Calculations on the second activated complex formed as H3PO4 splits the zirconium–oxygen bond of Zr(OH)3-OZr(OH)3 (a cluster mimicking ZrO2) in aqueous solution (1 further explicit water, etchant at 1 mol/L, a path on which the metal first binds the new group; at this point: H transfer) with ωB97M-V/SMD//B3LYP-D4 yield a Wiberg bond order (WBO) of the zirconium–oxygen bond to the leaving group of 0.48, a central Zr atomic charge (IAO) of 1.73 e and a leaving-oxygen IAO charge of -0.83 e.
Calculations on the reaction Rh(acac)(CO)2* → Rh(CO)2* + acac* on Rh(211) precovered with 11.2 B per nm² (1.78 nm² cell, acac: acetylacetonate) with harmonic transition-state theory on rev-vdW-DF2 (remark: this method missed its lab check on clean surfaces' barriers; the surface itself rearranges; no saddle, and the path may rise further; may be too fast, as any rise to the separated fragments isn't counted) yield a log10 of the rate constant of the forward reaction in s⁻¹ at 200 °C of 5.1, a log10 of the rate constant of the forward reaction in s⁻¹ at 300 °C of 6.5 and a log10 of the rate constant of the forward reaction in s⁻¹ at 400 °C of 7.5.
With r2SCAN on HSE06 geometries, we obtain for the carbon-carbon pair (C_Si–C_i) in 4H-SiC (4H polytype, charge -1, spin 1/2, on the quasi-cubic site of Si, about Cs symmetry, nucleus: Si with 4 C at 1.88 Å, 2.72 Å from the atom with the most spin, mean of 2 alike) an atomic spin population (Voronoi partitioning) of 0.030 electrons.
Calculations on the band of the bend of CH bonded to two C and Hf (the 4th highest in wavenumber of 5 such; 2 modes per cell) at the reacting site before the step O-Hf(C5H5)(OH)2* + H2O → O-Hf(OH)3* + CpH (earlier: HfCp(NMe2)3 binds at O-H and loses NMe2 as HNMe2, then H2O replaces the grafted group's NMe2 with OH, releasing HNMe2 (twice)) on (101)-oriented alpha-cristobalite SiO2 with 4.9 Q3 Si-OH surface sites per nm² (lateral cell size 1.6 nm²) with rev-vdW-DF2 (remark: such values missed their lab check in r2SCAN+rVV10) yield an intensity-weighted centroid of the harmonic frequencies of 886 cm^-1.
With r2SCAN, we obtain for the V_B–F complex in hexagonal NbB2 (niobium boride) in P6/mmm (F adjacent to 1 B) (remark: the real crystal is probably full of vacancies, unlike this ideal one) a lowest of the three local vibrational mode energies of F (host atoms fixed) of 34 meV, a F LVM energy (middle of 3 modes, fixed host) of 46 meV and an energy of the highest of the three local vibrational modes of F in a frozen host lattice of 68 meV.
With r2SCAN+rVV10 on r2SCAN geometries, we obtain for one impact of a neutral 5 eV O atom on rearranged form of amorphous Si3N4 with NH2 and NH (incident along the normal, aimed at a point 0.1 Å from the highest Si atom, on a line that passes 0.60 Å from H 0.7 Å above the top and 0.66 Å from N at the top, slab at 0 K) (remark: not checked against measurements; a longer run might end differently; one trajectory, not a mean; a learned potential made the glass) a net energy change after the O impact: relaxed slab with the O plus whatever left it at rest, minus pristine slab plus free O of -2.40 eV.
Calculations on a tantalum interstitial in sapphire (Al2O3) (spin magnetic moments of 2 and 1 μB in charge states -1 and -2, respectively, metastable in charge state -2) with DD-r2SCAN (remark: one charge is never the lowest (negative U); the spin is unsure) yield a (−/2−) CTL above the VBM of 8.29 eV and a (−/2−) CTL below the CBM of 1.86 eV.
Calculations on Al on Ga's site next to a vacancy of Ga in InGaZnO4 in P2/m (with its cations ordered, net spin 1 μB at charge -2 and 0 μB at charge -3, in a metastable form at charge -3) with DD-r2SCAN (remark: such values missed their lab check) yield a vertical transition energy for radiative electron capture, initial charge state -2 of 0.23 eV, a vertical optical ionization energy, electron to the conduction band, initial charge state -3 of 2.88 eV, a vertical emission energy for recombination of a valence band hole with the defect in charge state -3 of 1.20 eV and a vertical photoionization energy for hole emission from charge state -2 of 3.86 eV.
Calculations on Y on Al's site next to a vacancy of N in wurtzite AlN in P63mc (charge +2, spin 1/2, about Cs symmetry, nucleus: N with 4 Al at 1.82 to 1.91 Å, 1.82 Å from the atom with the most spin, mean of 2 alike) with HSE06 yield an isotropic ¹⁴N hfcc of 5.28 MHz, an axial part b of the ¹⁴N hyperfine interaction (A∥ = a_iso + 2b) of 1.55 MHz, an atomic spin population (Voronoi partitioning) of 0.030 electrons, a PAW-sphere s spin population of the atom of 0.002 electrons and an integrated p spin density inside the atomic PAW sphere of 0.019 electrons.
With LDA + Landauer transport, we obtain for Co substituting for Al at the Σ7 (321)[-111] symmetric tilt grain boundary in CsCl-type RuAl (1.0 solute atoms per nm²) (remark: the same calculation in r2SCAN missed its lab check on pure metals' clean boundaries; what a magnetic solute adds depends strongly on the functional; may not be converged) a spin-up resistance-area product of 2.02 fΩ m² and a spin-down specific resistance of 2.05 fΩ m².
With r2SCAN, we obtain for an O atom (bonded to 2 Ga and 1 Zn; 3.12 Å from the defect) at an O vacancy (charge +2; the missing O was bonded to 2 Ga and 2 Zn; nearest metals Ga at 2.2 Å, Zn at 2.4 Å, Zn at 2.5 Å, Ga at 2.6 Å and Ga at 3.2 Å) in a-Ga-Zn-O (cation ratio Ga:Zn = 1:1) (remark: such values missed their lab check; a learned potential made the glass; the sign means little, as η is near 1) an electric quadrupole coupling constant C_Q of the O-17 nucleus of -4.20 MHz and a quadrupole asymmetry parameter η of 0.97.
With HSE06, we obtain for the calcium-tantalum pair (Ca_Hf–Ta_Hf) in m-HfO2 (charge 0, spin 1/2, about C1 symmetry, nucleus: Ta with 7 O at 1.87 to 2.24 Å, part of the defect, 3.85 Å from the atom with the most spin) (remark: transition-metal guests' couplings missed their lab check; this charge is never the stable one; the isotropic part lacks core polarization; in a test radical the isotropic part was over 25% off the all-electron value) a ¹⁸¹Ta anisotropic hyperfine parameter b (A∥ = a + 2b) of 0.12 MHz.
With rev-vdW-DF2, we obtain for the band of the O-H stretch of hydrogen-bonded OH bonded to Hf and two La (one mode per cell) at the reacting site before the step O-HfCl3* + H2O → O-HfCl2(OH)* + HCl (earlier: HfCl4 binds at O-H and loses Cl as HCl) on hydroxyl-covered (0001) facet of hexagonal-phase La2O3 (10.0 OH/nm²) (lateral cell size 1.2 nm²) (remark: one of several forms of this termination) a mean bond length ⟨r⟩ of the stretching bonds of 0.986 Å.
With ωB97X-D3(BJ), we obtain for the gas-phase protolysis Pt(MeCp)(CH3)Cl2 + HCl → Pt(MeCp)Cl3 + CH4 a S(TS) − ΣS(isolated starting reactants) at 298 K and 1 bar for step 2 of 2 on the singlet path of -131.8 J/(mol K) and a zero-point correction to the barrier measured from the separated reactants for step 2 of 2 on the singlet pathway of 6.8 kJ mol⁻¹.
Calculations on N trapped at a vacancy of Si in NiSi2 in Fm-3m (N next to 3 Si and 1 Ni) with r2SCAN+rVV10 on rescaled r2SCAN geometries (remark: not checked against measurements) yield an interstitial N–vacancy binding energy without zero-point correction (positive = attractive) of 0.21 eV and a N–vacancy binding energy (relative to interstitial N, positive for attraction, with r2SCAN ZPE correction) of 0.21 eV.
Calculations on electron-impact dissociative ionization of gaseous TiCl3(Me-amd) to neutral TiCl3 and a rearranged Me-amd⁺ cation, with 2 electrons leaving (Me-amd: N,N'-dimethylacetamidinato) with r2SCAN-D4//ωB97X-D3(BJ) (remark: not checked against measurements) yield a thermochemical threshold E_th(0 K) of 11.89 eV.
Calculations on a surface Mo atom (bonded to 10 Mo, and to N and Al of the adsorbate; 0.1 Å above the adsorbate-free surface's top heavy atom; one of 3 alike) beside intact adsorbed Al(NMe2)3 on adsorbate-free Mo(110) (coverage = 0.89/nm2) with r2SCAN on r2SCAN+rVV10 geometries yield a Bader atomic charge q(Mo) in the electronic ground state of 0.13 e, a Bader charge on core-ionised Mo, counting the hole's positive charge of -0.33 e and an initial-state Mo 3d5/2 CLS range over like atoms (max − min) of 0.14 eV.
With LAK on r2SCAN geometries, we obtain for an In atom (neighbours O at 2.04, 2.11, 2.22 and 2.23 Å; H at 1.84 Å; nearest metal In at 3.14 Å; 1.84 Å from the defect) at an O vacancy with one H 2.5 Å away (charge -1; as H on metal; the missing O was bonded to 2 In, 1 Ga and 1 Zn; the metals nearest to the vacant site are In at 1.8 Å, In at 1.9 Å, In at 2.7 Å, In at 3.3 Å and Ga at 3.6 Å) in amorphous In-Ga-Zn oxide (In:Ga:Zn = 5:1:3) (remark: such values missed their lab check, which had only other elements; a learned potential made the glass; it may ionize in a larger cell; metals trap two of the electrons, and in HSE06 such forms are almost never as stable as charge +1) a ¹¹⁵In nuclear quadrupole coupling constant (C_Q) of 273 MHz and a quadrupole asymmetry parameter η of 0.57.
With RPBE//r2SCAN+rVV10, we obtain for the etch step SF6(g) → F (on 3 Co) + SF5 (on 2 Co), where the SF5 is held only through its F, with no bond from its S to the surface (SF6 breaking its S-F bond) on clean (0001) surface of cobalt (lateral cell area of 0.84 nm²) (remark: not checked against measurements; a lower path may exist) an activation energy E_a, referenced to the adsorbed state of 0.50 eV, an E_TS − E_separated reactants of 0.68 eV, a reverse barrier of 2.30 eV and a largest cumulative energy rise between any state and a later one on the reaction pathway of 0.68 eV.
Calculations on Sb/1T-PtSe2 monolayer (single adatom) with r2SCAN+rVV10 (remark: not checked against measurements) yield a ΔE_ads from the free atom (negative = exothermic) of -1.068 eV.
With harmonic transition-state theory on RPBE//rev-vdW-DF2, we obtain for oxygen atom transfer from the adsorbed CH(O)CHCHCHCH ring to the Pt(111) surface to leave adsorbed Cp a log10 of the rate constant of the forward reaction in s⁻¹ at 200 °C of 0.5, a log10 of the rate constant of the forward reaction in s⁻¹ at 300 °C of 2.8, a log10 of the rate constant of the forward reaction in s⁻¹ at 400 °C of 4.4 and a log10 of the reverse rate constant in s⁻¹ at 300 °C, per site at unit coverages of 1.8.
Calculations on vanadium diffusion via vacancies in hexagonal Ti3SiC2 in P63/mmc (substitutional on the Si site, paired with V_Si) with r2SCAN (remark: this method missed its lab check; diffusion in real samples may be far faster) yield an E_a for diffusion, equilibrium c_v, vs. bulk Si of 3.15 eV.
Calculations on an In atom (with a share of the trapped electrons; neighbours O at 2.13, 2.20, 2.29 and 2.32 Å; nearest metal Ga at 2.86 Å; 1.69 Å from the defect) at an O vacancy (charge 0; the missing O was bonded to 1 In and 2 Ga; nearest metals Ga at 1.4 Å, In at 1.7 Å, Ga at 2.6 Å, Ga at 3.5 Å and Ga at 3.5 Å) in a-In-Ga-O (cation ratio In:Ga = 1:5) with r2SCAN (remark: not checked against measurements; a learned potential made the glass; includes a lasting rearrangement of the glass; with the core hole its sign may differ) yield an In 1s XPS binding energy shift (initial-state approximation) referenced to the mean of all In sites in the defect-free film of 0.01 eV and an initial-state In 1s core-level binding energy shift relative to the same atom in the defect-free structure of 0.12 eV.
With r2SCAN, we obtain for S-doped InAlP2 (P4̅m2), 1.56% S_P, 3.4×10²⁰ cm⁻³ (ordered alloy supercell, periodic charge-neutral doping, pristine r2SCAN lattice constants, SOC not included) (remark: not checked against measurements) a theoretical band gap of the pristine host of 1.919 eV.
Calculations on a Zn atom (bonded to 4 O; 3.92 Å from the defect) at an O vacancy with one H 2.5 Å away (charge -1; as H on metal; the missing O was bonded to 1 Ga and 2 Zn; the metals nearest to the vacant site are Zn at 1.3 Å, Ga at 1.7 Å, Ga at 2.8 Å, Zn at 2.9 Å and Zn at 3.4 Å) in amorphous In-Ga-Zn oxide (In:Ga:Zn = 1:3:6) with r2SCAN (remark: not checked against measurements; a learned potential made the glass; metals trap two of the electrons, and in HSE06 such forms are almost never as stable as charge +1; without the cell's charged background, about 0.2 eV higher per unit of positive charge; with the core hole its sign may differ) yield a Zn 1s XPS binding energy shift (initial-state approximation) referenced to the mean of all Zn sites in the defect-free film of -0.07 eV and an initial-state Zn 1s core-level binding energy shift relative to the same atom in the defect-free structure of -0.06 eV.
With r2SCAN, we obtain for an O atom (bonded to 1 In and 3 Zn; 3.94 Å from the defect) at an O vacancy holding two H (charge +2; as one H on metal and a hydroxyl; the missing O was bonded to 4 In; nearest metals In at 2.1 Å, In at 2.3 Å, In at 2.3 Å, In at 2.6 Å and Ga at 3.5 Å) in amorphous In-Ga-Zn oxide (In:Ga:Zn = 3:1:2) (remark: not checked against measurements; a learned potential made the glass; without the cell's charged background, about 0.2 eV higher per unit of positive charge; with the core hole its sign may differ) an O 1s XPS binding energy shift (initial-state approximation) referenced to the mean of all O sites in the defect-free film of 0.28 eV and an initial-state O 1s core-level binding energy shift relative to the same atom in the defect-free structure of 0.15 eV.
Calculations on an O atom (bonded to 1 In and 2 Ga; 3.99 Å from the defect) (the higher in shift of 2 such) at an O vacancy holding two H (charge 0; as two H on metals; the missing O was bonded to 3 Ga; nearest metals Ga at 1.9 Å, Ga at 2.3 Å, Ga at 2.4 Å, Ga at 2.9 Å and Ga at 3.0 Å) in a-In-Ga-O (cation ratio In:Ga = 1:2) with r2SCAN (remark: not checked against measurements; a learned potential made the glass; with the core hole its sign may differ) yield an O 1s XPS binding energy shift (initial-state approximation) referenced to the mean of all O sites in the defect-free film of 0.45 eV and an initial-state O 1s core-level binding energy shift relative to the same atom in the defect-free structure of 0.05 eV.
With r2SCAN, we obtain for interstitial helium diffusion in hexagonal VSi2 (vanadium silicide) in P6222 (at the highest-energy transition state for diffusion along [001], He coordinated by 1 V and 1 Si) a lower He vibrational frequency ħω normal to the jump path in a rigid host lattice of 56 meV and an energy ħω of the higher of the two He modes transverse to the diffusion path (frozen lattice) of 139 meV.
With HISS, we obtain for a titanium atom occupying a molybdenum lattice site in 2H-MoS2 (net spin moment: 0 μB for charge 0, 1 μB for charge -1) (remark: from an extrapolated curve; such barriers missed their lab check, and real ones can be far lower) a classical barrier for hole capture at charge state -1 (configuration-coordinate diagram) of 0.04 eV.
With r2SCAN, we obtain for silicon diffusion via vacancies in cubic RhAl intermetallic in Pm-3m (substitutional on the Al site, paired with an Al vacancy, chemical potentials limited by the elemental phases or spontaneous vacancy formation, competing compounds neglected) (remark: this method missed its lab check; diffusion in real samples may be far faster) an activation energy of diffusion with equilibrium vacancies, Rh-rich of 1.99 eV and an activation energy of diffusion with equilibrium vacancies, Al-rich of 3.78 eV.
Calculations on a nickel atom occupying a hafnium lattice site in zircon-type HfSiO4 (charge -2, spin 1, about C2v symmetry, nucleus: Si with 4 O at 1.61 to 1.64 Å, 3.45 Å from the atom with the most spin, mean of 2 alike) with PBEsol on HSE06 geometries yield an atomic spin population (Voronoi partitioning) of 0.003 electrons.
Calculations on the etch step (*Ge)2Ge(OH)2 + H2O(g) + H2O(g) → (*Ge)Ge(OH)3 + *GeH + H2O(g) (H2O breaking the Ge-Ge back bond, with a second H2O as the proton's relay; once the site has reacted with 1 H2O) on H/Ge(100)-(2×1) with H-Ge-Ge-H dimers (periodic slab with a lateral area of 1.28 nm²) with transition-state theory on HSE06-D3(BJ)//r2SCAN+rVV10 (remark: r2SCAN+rVV10 missed its lab check on barriers) yield a log10(k/s⁻¹) for barrier crossing from the adsorbed state at 25 °C of -26.8, a log10(k/s⁻¹) for barrier crossing from the adsorbed state at 250 °C of -10.2 and a log10(k/s⁻¹) for barrier crossing from the adsorbed state at 600 °C of -1.4.